Calculated properties

junction between In₀.₃₁₂₅Ga₀.₆₈₇₅As₀.₇₅Sb₀.₂₅ and In₀.₁₂₅Al₀.₇₅Ga₀.₁₂₅As₀.₆₈₇₅Sb₀.₃₁₂₅ (substrate: InP(001)) by HSE06 with spin–orbit coupling => CBO (In₀.₁₂₅Al₀.₇₅Ga₀.₁₂₅As₀.₆₈₇₅Sb₀.₃₁₂₅ − In₀.₃₁₂₅Ga₀.₆₈₇₅As₀.₇₅Sb₀.₂₅) 0.781 eV, VBO (In₀.₃₁₂₅Ga₀.₆₈₇₅As₀.₇₅Sb₀.₂₅ − In₀.₁₂₅Al₀.₇₅Ga₀.₁₂₅As₀.₆₈₇₅Sb₀.₃₁₂₅) 0.334 eV, calculated band gap E_g of In₀.₃₁₂₅Ga₀.₆₈₇₅As₀.₇₅Sb₀.₂₅ 0.495 eV, calculated band gap E_g of In₀.₁₂₅Al₀.₇₅Ga₀.₁₂₅As₀.₆₈₇₅Sb₀.₃₁₂₅ 1.61 eV
Au(100)/Y₂SiO₅(101̄) junction by r²SCAN+rVV10 (remark: this method failed a lab check: work of separation) => work of interfacial separation 0.734 J m⁻²
CdBr₂(0001) [4H polytype] on Sr₂NI(0001) by r²SCAN+rVV10 with HSE06 band edges => VBO (CdBr₂ − Sr₂NI) -1.81 eV, CBO (CdBr₂ − Sr₂NI) -0.725 eV
ScTi₃V₄W₄B₈C₄ (space group Amm2) by r2SCAN => formation energy from the elements -0.74 eV atom⁻¹
Zn0.3125Cd0.6875Se/MgSe on InP(001) by HSE06 with spin–orbit coupling => CBO (MgSe − Zn₀.₃₁₂₅Cd₀.₆₈₇₅Se) 1.07 eV, VBO (Zn₀.₃₁₂₅Cd₀.₆₈₇₅Se − MgSe) 0.901 eV, calculated band gap E_g of Zn₀.₃₁₂₅Cd₀.₆₈₇₅Se 1.56 eV, calculated band gap E_g of MgSe 3.52 eV
LaZn₅(101̄0)/CaO(100) contact, fit 2 by r²SCAN+rVV10 with HSE06 band edges (remark: this method failed a lab check: a barrier's change between two metals on one substrate) => n-type Schottky barrier 1.97 eV, p-type Schottky barrier 3.34 eV
KMgF₃(100) on GaAs(100) by r²SCAN+rVV10 with HSE06 band edges => VBO (KMgF₃ − GaAs) -5.16 eV, CBO (KMgF₃ − GaAs) 3.33 eV
GaAs(110)/AlGaN₂(100) [wurtzite (11-20)] junction by r²SCAN+rVV10 => work of interfacial separation 1.16 J m⁻², shortest distance across the interface 1.93 Å, interface dipole 0.0521 eV